Calculated properties

According to HSE06 ΔSCF on r²SCAN geometries, a metal with a share of the trapped electrons at an O vacancy (charge 0) in amorphous In-Ga-Zn oxide (In:Ga:Zn = 4:1:1) (remark: not checked against measurements; a learned potential made the glass; some sites may ionize in a larger cell; some sites aren't minima in HSE06; some sites include a lasting rearrangement of the glass) has an In 3d core-level shift (CLS) averaged over the 7 sites with 5 O as bonded neighbours and referenced to the mean In binding energy in the defect-free film of -0.26 eV.

According to r²SCAN+rVV10, HF-dosed hydroxylated m-ZrO₂(001), 7.5 bridging OH/nm² before dosing and 0.9 HF/nm² adsorbed (1.07 nm² cell) has a Bader charge state (average net charge) of newly added H attached to 1 O of 0.61 e and an average H-O distance for added H with 1 bonded O neighbors of 0.965 Å.

At the HSE06 ΔSCF on r²SCAN geometries level, a gallium substitutional paired with lithium at an interstitial site in alpha-germanium (at the measured lattice, charge 0, atom: Ge with 3 Ge at 2.44 to 2.48 Å, 1 Ga at 2.47 Å and 1 Li at 2.78 Å, 2.5 Å from the defect) (remark: such values missed their lab check; one k-point can split like atoms by about 0.3 eV) shows a Ge 2p core-level shift (CLS) referenced to the ideal bulk crystal of -0.22 eV.

At the r²SCAN+rVV10 level, the reaction 1/2 Br2(g) → Br(surface) on initially bare InP(110), after adsorbing 12.2 Br per nm² (1.47 nm² cell) (remark: this method missed its lab check on metals; a rebuilt layer, which a real surface needn't reach) shows a cumulative average reaction energy up to this coverage, starting from zero of -1.43 eV and an interval-averaged reaction energy (coverage from 10.9/nm² to the current coverage) of -1.34 eV.

According to harmonic transition-state theory on optB88-vdW//rev-vdW-DF2, the loss of one Br atom from adsorbed MoO₂Br₂ to the Mo(110) surface, leaving MoO₂Br* and Br*, at a NH precoverage of 10.7 per nm² (1.12 nm² cell) (remark: the same calculation in rev-vdW-DF2 missed its lab check on clean surfaces' barriers; the layer rearranges into a higher form than its reference, and a lower one may exist; may be too fast, as any rise to the separated fragments isn't counted) has a base-10 logarithm of the forward reaction rate constant in s⁻¹ at 200 °C of 4.2, a base-10 logarithm of the forward reaction rate constant in s⁻¹ at 300 °C of 5.6 and a base-10 logarithm of the forward reaction rate constant in s⁻¹ at 400 °C of 6.7.

According to PBEsol ΔSCF on r²SCAN+rVV10 geometries, an O atom (bonded to C, and to Cu of the surface) of intact adsorbed HCOOH on bare (100)-oriented copper surface (coverage 0.99 per nm²) (remark: not checked against measurements) has a ΔBE(O 1s) vs. O bonded to C in HCOOH(g) (adsorbate-free surface work function Φ added) of -1.92 eV.

At the PBE0-D3(BJ)/SMD//B3LYP-D4 with no outer waters level, the aqueous conversion of [Co(C10H8N2)(H2O)4]²⁺ (octahedral, quartet, ligand bound by 2 ring N) to [Co(C10H8N2)(H2O)3]²⁺ (trigonal bipyramidal, quartet, ligand bound by 2 ring N) (balanced by liquid water; ligand, in any protonation state: 2,2′-bipyridine) (remark: not checked against measurements) shows a ΔG° at 25 °C of 7.6 kJ/mol.

At the r²SCAN on HSE06 geometries level, aluminum on the titanium site paired with nitrogen on the oxygen site in anatase titanium dioxide (charge +1, spin 1/2, about Cs symmetry, nucleus: Al with 4 O at 1.77 to 1.89 Å and 1 N at 1.88 Å, part of the defect, 1.88 Å from the atom with the most spin) shows a ²⁷Al C_Q of -7.73 MHz and a spin density integrated over the atom's Voronoi cell of -0.003 electrons.

According to hybrid DFT (HSE06), carbon on the nitrogen site paired with carbon on the nitrogen site in beta-silicon nitride (in its lowest form at each charge) (remark: the pair may not be bound; not checked against measurements) has a P_min (q = -2, E_F at VBM), lowest principal value of the elastic dipole tensor P_ij (P > 0 for expansion) of 1.7 eV, a middle principal elastic dipole moment at charge -2, Fermi level at VBM (sign convention: positive expands the crystal) of 17.4 eV and a P_1 in the -2 charge state for E_F = E_v (elastic dipole principal values ordered P_1 ≥ P_2 ≥ P_3, positive for dilatation of the crystal) of 18.2 eV.

According to DFT (PBEsol), HfO₂ (polar orthorhombic, No. 29) doped with Sr and W on 3.12% and 3.12% of the cation sites respectively (stress-free, one quasi-random Hf30SrWO64 cell, single domain, axis 1 the long one and 3 along the polarization as counted from fluorite) (remark: not checked against measurements) has an elastic tensor component C11 of 351 GPa, an elastic tensor component C22 of 380 GPa, an elastic tensor component C33 of 366 GPa, an elastic tensor component C23 of 127 GPa, an elastic tensor component C13 of 107 GPa and an elastic tensor component C12 of 139 GPa.

At the HSE06-D3(BJ)//r²SCAN+rVV10 level, the reaction Zn* + PEt3(g) → Zn(PEt3)* at a top Zn atom (originally bonded to 4 Cl) on (100) surface of δ-ZnCl₂ (1.82 nm² cell) (remark: not checked against measurements) shows a ΔE of ligand uptake of -1.35 eV.

According to DFT (r2SCAN), a Ga atom (bonded to 5 O; 3.52 Å from the defect) at an O vacancy holding one H (charge +1; as H on metal; the missing O was bonded to 2 Ga and 1 Zn; nearest metals Ga at 1.7 Å, Zn at 1.8 Å, Ga at 3.0 Å, Zn at 3.3 Å and Ga at 3.5 Å) in gallium zinc oxide (amorphous, 2 Ga per 1 Zn) (remark: such values missed their lab check; a learned potential made the glass) has a nuclear quadrupole coupling constant C_Q of ⁷¹Ga of 15.7 MHz and a quadrupole asymmetry parameter η of 0.71.

According to DFT (PBEsol), randomly placed Re atoms on W sites in W (tungsten) (space group Im3̄m, cubic) (25.0 per 100 lattice sites) has a shortest Re–Re distance of 2.66 Å, a minimum interatomic distance r_min for Re-W pairs of 2.61 Å and a shortest W–W distance of 2.65 Å.

At the ωB97M-V/SMD//B3LYP-D4 level, the 3rd TS for Ge-Si cleavage with OH⁻(aq) as the etching species and the Ge(SiH₃)(OH)₂-SiH₃ cluster standing in for SiGe (2 further explicit waters, etchant at 1 mol/L, associative path; at this point: H transfer) shows an IAO charge on the central Ge atom of 1.30 e and a leaving-silicon IAO charge of -0.01 e.

According to r²SCAN+rVV10, the band of the O-H stretch of OH bonded to Si (one mode per cell) at the reacting site before the step Mg-O-H* + HfCl4 → Mg-O-HfCl3* + HCl (earlier: MgCp2 binds at O-H and loses Cp as CpH, then H2O replaces the grafted group's Cp with OH, releasing CpH) on Q³ α-cristobalite SiO₂(101) surface (4.9 SiOH nm⁻²) (1.6 nm² cell) (remark: such values missed their lab check in r2SCAN+rVV10; other bonds also changed, which the equation doesn't show) has a vibrational frequency in the harmonic approximation of 3777 cm⁻¹, an anharmonic wavenumber estimated from a Morse potential of 3588 cm⁻¹ and a harmonic band position after H → D exchange of 2750 cm⁻¹.

At the r²SCAN-D4/SMD//B3LYP-D4 with 12 explicit outer waters level, the formation of [Nb(C₆H₄O₂)(C₆H₅O₂)(OH)₂(H₂O)] and H₂O from [NbO(C₆H₅O₂)(OH)₂(H₂O)] and C₆H₆O₂ in aqueous solution (ligand, in any protonation state: catecholate) (remark: not checked against measurements, and ωB97M-V/SMD's mean absolute error on binding constants is 2.5 log units) shows a log K at 25 °C of 2.7.

At the r²SCAN+rVV10 level, one triplet O2 molecule in Y₂O₃ in the amorphous state (at one cell's lowest site, centred 2.32 Å from the nearest atom of the undisturbed glass, closest contact O to O 2.40 Å) (remark: not checked against measurements; a learned potential made the glass; bonds of the glass change; the search can miss sites where the gas takes an electron or reacts; the gas is partly an ion, which semilocal DFT favours; some of the gas's spin passes to the glass) shows a dissolution energy (referenced to the free gas, negative if favorable) of 0.57 eV and a ZPE correction to the solution energy of 0.04 eV.

According to r²SCAN-D4/SMD//B3LYP-D4, the aqueous GeH₂(SiH₃)-OH + HF reaction (Ge–O cleavage, SiGe cluster model) (3 further explicit waters, etchant at 1 mol/L, associative path) (remark: this method missed its lab check; the change with temperature is unreliable) has a log10 of the Eyring rate constant per bond (s⁻¹) at 80 °C and 1 M etchant of 4.2.

At the r²SCAN+rVV10 level, a shorted capacitor of polar (Pca21) Hf0.5Zr0.5O2 (001) on Ti-ended TiN(111) and under Pd(111) (8 cation planes thick, ordered alloy, rock-salt TiN and fcc Pd strained to fit the film, abrupt single-domain model, polarization counted from cubic fluorite, polarized away from the top interface) (remark: the same calculation in HSE06 missed its lab check; the top electrode is strained by up to 5.4%; the film became distorted at an interface) shows an electron injection barrier at the electrode from which the polarization points away of 2.12 eV, an electron Schottky barrier height with polarization pointing toward the interface of 0.43 eV, a Schottky barrier for holes Φ_Bp (P away from the contact) of 2.43 eV and a hole Schottky barrier height with polarization pointing toward the interface of 4.11 eV.

According to DFT (r2SCAN), an O atom (of a hydroxyl; neighbours In at 2.18 Å (which has 6 O), In at 2.23 Å (5 O), In at 2.32 Å (5 O); H at 0.998 Å; 1.0 Å from the defect) at interstitial H (charge +1; as a hydroxyl; nearest metals In at 2.6 Å, Ga at 2.7 Å, In at 2.7 Å, In at 2.9 Å and In at 3.0 Å) in a-InGaZnO (In:Ga:Zn = 3:1:1) (remark: not checked against measurements; a learned potential made the glass; without the cell's charged background, about 0.2 eV higher per unit of positive charge; with the core hole its sign may differ) has an O 1s XPS binding energy shift (initial-state approximation) referenced to the mean of all O sites in the defect-free film of 1.17 eV and a change in the atom's initial-state O 1s binding energy on introducing the defect of 1.46 eV.

According to CCSD(T)//ωB97X-D3(BJ), the gas-phase protolysis SiH2Br2 + H2 → SiH3Br + HBr has a 298 K reaction enthalpy of 74.0 kJ/mol.

At the DFT (r2SCAN) level, an O atom (bonded to 2 In and 1 Zn; 3.08 Å from the defect) at an O vacancy with one H 3.9 Å away (charge -1; as H on metal; the missing O was bonded to 1 In and 3 Zn; the metals nearest to the vacant site are Zn at 1.5 Å, Zn at 1.7 Å, Zn at 1.8 Å, Zn at 2.6 Å and Zn at 2.9 Å) in indium zinc oxide (amorphous, 1 In per 3 Zn) (remark: not checked against measurements; a learned potential made the glass; metals trap two of the electrons, and in HSE06 such forms are almost never as stable as charge +1; without the cell's charged background, about 0.2 eV higher per unit of positive charge; with the core hole its sign may differ) shows an O 1s XPS binding energy shift (initial-state approximation) referenced to the mean of all O sites in the defect-free film of -0.53 eV and a change in the atom's initial-state O 1s binding energy on introducing the defect of -0.05 eV.

According to DFT (r2SCAN), a regular Si atom (as a self-trapping site) near the interface of HfO2/nitrided SiO2 on Si(001) (2.3 Å into the amorphous SiO2 from interface 1, the upper (001) face of Si against SiO2, at a site bonded to 4 O) (remark: one site in one model; shallow levels aren't counted) has an equilibrium charge state for any Fermi level position in the Si gap of 0.00 e.

According to r²SCAN+rVV10, antipolar Pbca-HfO₂ with 3.12% of the host cations replaced by strontium and 6.25% by niobium (stress-free, one quasi-random Hf29Nb2SrO64 cell) (remark: not checked against measurements) has a relative energy with respect to the ferroelectric Pca2_1 phase of -20.1 meV per formula unit.

According to DFT (PBEsol), perovskite BaTiO₃ with 4 Ba replaced by La and 4 Ti by Al in a supercell of 8 formula units (one quasi-random cell, stress-free, space group Cc, pseudocubic axes a ≤ b ≤ c) (remark: not checked against measurements; includes local shifts around the defects) has a mean polar displacement Δ_Ti along a of 0.001 Å, an avg. Ti polar shift ∥ b of 0.001 Å, an average polar shift of Ti in the c direction of 0.005 Å and a P_ionic from formal oxidation states of 0.8 μC cm⁻².

According to r²SCAN+rVV10, B3-type GaN with cation-site occupancies of 25% Sr and 25% Ge (stress-free, one quasi-random Ga24Sr12Ge12N48 cell) (remark: not checked against measurements) has a unit-cell parameter a of 4.739 Å.

According to harmonic transition-state theory on optB88-vdW//rev-vdW-DF2, the reaction (Cp)* → cyclo[CCHCHCHCH]* + H* on Si-terminated NiSi2(111) precovered with 7.8 O per nm² (1.15 nm² cell) (remark: the same calculation in rev-vdW-DF2 missed its lab check on clean surfaces' barriers; the surface itself rearranges; the layer rearranges into a lower form than its reference; the layer has a lower arrangement that the search missed; counts from the reactant's rearranged layer; the search may have missed a lower arrangement of the layer; may include a further rebuilding of the surface; may be too fast, as any rise to the separated fragments isn't counted) has a base-10 logarithm of the forward reaction rate constant in s⁻¹ at 200 °C of -1.3, a base-10 logarithm of the forward reaction rate constant in s⁻¹ at 300 °C of 1.3 and a base-10 logarithm of the forward reaction rate constant in s⁻¹ at 400 °C of 3.1.

At the HISS level, Ga on Al's site next to interstitial H in alpha-Al2O3 (space group R-3c) (net spin 0 μB at charge +1 and 1 μB at charge 0, in a metastable form at charge +1) (remark: one charge is never the lowest (negative U); one vibration describes it poorly; from an extrapolated curve; such barriers missed their lab check, and real ones can be far lower) shows a classical electron trapping barrier from configuration-coordinate potential energy curves, defect charge +1 before capture of 0.30 eV and a Marcus barrier for electron capture in charge state +1 of 0.18 eV.

At the DFT (r2SCAN) level, zirconium on the scandium site paired with the scandium vacancy in bixbyite scandium oxide (in its lowest form at each charge) (remark: not checked against measurements) shows a relaxation volume (charge state -2, electron reservoir at the VBM) of 8.8 Å3, a relaxation volume in charge state -2 with the Fermi level at the conduction band minimum of 6.2 Å3, a lowest (most negative or least positive) strain derivative of the formation energy among defect orientations, (001) biaxial tension, charge state -2, Fermi level at the valence band maximum of -116 meV/%, a maximum dE_f/dε over defect orientations for biaxial tensile strain in the (001) plane, q = -2, E_F at the VBM of -107 meV/%, a rate of change of the formation energy with uniaxial-stress tensile strain along [110], q = -2, Fermi energy at the valence band edge, lowest value over orientations of -79 meV/% and an upper limit over orientations of the formation energy vs. tensile strain slope, uniaxial stress along [110], charge -2, Fermi energy at the valence band edge of -2 meV/%.

According to hybrid DFT (HSE06), iridium on the silicon site in beta-silicon carbide (3C polytype, charge 0, spin 1/2, about Cs symmetry, nucleus: Si with 4 C at 1.88 to 1.91 Å, 3.1 Å from the atom with the most spin) (remark: probably depends on the cell's size; the isotropic part lacks core polarization) has a weakest principal silicon-29 hyperfine coupling of -9.86 MHz, a ²⁹Si A-tensor principal component of second-largest magnitude of -10.0 MHz and a largest-magnitude principal component of A(²⁹Si) of -12.2 MHz.

According to harmonic transition-state theory on optB88-vdW//rev-vdW-DF2, the loss of one H atom from adsorbed CH₃CH₂OH to the Rh(111) surface, leaving CH₂CH₂OH* and H*, at a CH₂CHCH₂ precoverage of 3.0 per nm² (1.01 nm² cell) (remark: the same calculation in rev-vdW-DF2 missed its lab check on clean surfaces' barriers; any barrier to entering the layer is left out) has a log10 of the unblocked reaction probability per gas-surface encounter at 300 °C (no blocking by the layer) of -6.2.

According to binary-encounter-Bethe (BEB) theory on G0W0 levels//ωB97X-D3(BJ), gaseous Hf(OiPr)3 (name: triisopropoxohafnium) (remark: not checked against measurements) has a total ionization cross section at an incident electron energy of 50 eV of 35.0 Å², a total ionization cross section at an incident electron energy of 70 eV of 37.1 Å², a total ionization cross section at an incident electron energy of 100 eV of 36.3 Å², a total ionization cross section at an incident electron energy of 200 eV of 29.0 Å², a total ionization cross section at an incident electron energy of 500 eV of 17.1 Å² and a total ionization cross section at an incident electron energy of 1000 eV of 10.4 Å².